Computed values

r²SCAN molecular dynamics predicts that one impact of a neutral 15 eV He atom on bare W(100) (incident along the normal, on a line that passes 1.41 Å from W at the top and 1.74 Å from W at the top, slab at 0 K, depths below the host's highest atom, negative above it) (remark: one trajectory, not a mean) has a depth of the impinging particle after 0.5 fs of simulation time of -3.22 Å, a depth of the impinging particle after 2.9 fs of simulation time of -2.57 Å, a depth of the impinging particle after 5.4 fs of simulation time of -1.92 Å, a depth of the impinging particle after 7.8 fs of simulation time of -1.27 Å, a depth of the impinging particle after 10.5 fs of simulation time of -0.63 Å and a depth of the impinging particle after 13.5 fs of simulation time of 0.00 Å.

r²SCAN molecular dynamics gives one impact of a neutral 25 eV Ar atom on fluorinated (-111)-oriented surface of monoclinic-phase HfO2 with fluorine at 18.3 atoms per square nanometre (incident along the normal, aimed at a point 0.1 Å from the highest atom, which is F, on a line that passes 0.08 Å from F 1.8 Å above the top and 0.69 Å from Hf at the top, slab at 0 K, depths below the host's highest atom, negative above it) (remark: one trajectory, not a mean) a depth of the impinging particle after 1.2 fs of simulation time of -5.00 Å, a depth of the impinging particle after 7.1 fs of simulation time of -4.35 Å, a depth of the impinging particle after 13.1 fs of simulation time of -3.70 Å, a depth of the impinging particle after 19.9 fs of simulation time of -3.07 Å, a depth of the impinging particle after 21.6 fs of simulation time of -2.96 Å and a depth of the impinging particle after 55.3 fs of simulation time of -2.87 Å.

r²SCAN molecular dynamics predicts that one impact of a neutral 50 eV Ar atom on Si(100)-(2×1), with one H on each dimer atom (incident along the normal, on a line that passes 1.92 Å from Si 1.2 Å below the top and 0.14 Å from Si 2.5 Å below the top, slab at 0 K, at the moment of the greatest force on the projectile) (remark: the slab is thin for this impact; one trajectory, not a mean) has a signed depth of the projectile from the uppermost host atom (positive downward) of 1.28 Å.

r²SCAN molecular dynamics gives one impact of a neutral 6.8 eV Xe atom on clean Pt(111) (θi = 30° from the normal, impact parameters b1 = 1.53 Å and b2 = 1.72 Å (both top-layer Pt), Ts = 0 K, depth = 0 at the topmost host atom, negative above) (remark: one trajectory, not a mean) a depth of the impinging particle after 122.6 fs of simulation time of -1.71 Å, a depth of the impinging particle after 158.6 fs of simulation time of -1.96 Å, a depth of the impinging particle after 218.6 fs of simulation time of -2.71 Å, a depth of the impinging particle after 248.6 fs of simulation time of -3.13 Å, a depth of the impinging particle after 278.6 fs of simulation time of -3.54 Å and a depth of the impinging particle after 338.6 fs of simulation time of -4.35 Å.

r²SCAN molecular dynamics gives one impact of a neutral 35 eV Ar atom on structurally rearranged amorphous Si3N4 surface bearing NH2 and NH groups (incident along the normal, aimed at a point 0.1 Å from the middle of the widest gap between the top atoms, on a line that passes 1.87 Å from H 2.1 Å below the top and 0.54 Å from N 3.1 Å below the top, slab at 0 K, at the moment of the greatest force on the projectile) (remark: the slab is thin for this impact; one trajectory, not a mean; a learned potential made the glass) a signed depth of the projectile from the uppermost host atom (positive downward) of 1.98 Å.

r²SCAN molecular dynamics predicts that one impact of a neutral 5 eV H atom on clean Cu(111) (normal incidence, impact parameters 0.71 and 1.90 Å to two top-layer Cu atoms, slab at 0 K, depth measured from the topmost host atom, positive inward) (remark: one trajectory, not a mean; leaves out the loss to the electrons, which may be larger) has a depth of the impinging particle after 0.3 fs of simulation time of -2.76 Å, a depth of the impinging particle after 2.2 fs of simulation time of -2.13 Å, a depth of the impinging particle after 4 fs of simulation time of -1.49 Å, a depth of the impinging particle after 5.8 fs of simulation time of -0.87 Å, a depth of the impinging particle after 6.7 fs of simulation time of -0.63 Å and a depth of the impinging particle after 8 fs of simulation time of -0.46 Å.